First-principles data

Calculations on Bi2O2Se (space group C2/c) with HSE06 yield a theoretical smallest direct gap of 2.165 eV.
With MEAM (force field), we obtain for the (101) surface of Ag9Cu (space group P4/m) (10.1 Å film) a surface energy of 1.00 J/m2.
Calculations on a (100)-oriented As5Ga6P surface (space group C2) (film thickness 6.0 Å) with LDA yield an electron affinity of 4.87 eV.
With HSE06, we obtain for a (010)-oriented surface of manganese titanium sulfide Mn2TiS4 (space group Cm) (film thickness 4.8 Å) (remark: doubtful) an electron affinity of 5.21 eV.
With HSE06, we obtain for a (001)-oriented surface of Lu-Ni-Al compound LuNiAl2 (space group Cmcm) (film thickness 13.5 Å) (remark: doubtful: it includes the strain energy of another functional's geometry) a surface energy of 1.97 J/m2.
Calculations on N(O) (2-fold site) in O4SbTa (space group Pnna) (N doping level: 6.25%) with SOGGA yield a net spin moment of the cell of 1.002 μB and a largest spin moment on one atom of 0.484 μB.
With DD-RSH-CAM, we obtain for H(i) (q = 0) in AtCoO6Sr (space group P312) (27-atom supercell) (remark: doubtful: differences from other cells or methods may come from unequal k-meshes, smearings or other settings) a largest spin moment on one atom of 0.372 μB.
With PBEsol, we obtain for the (010) surface of Ti2W2C3 (space group C2/m) (7.6 Å film) a density of states within about 0.2 eV of the Fermi level of 0.602 states/eV per atom.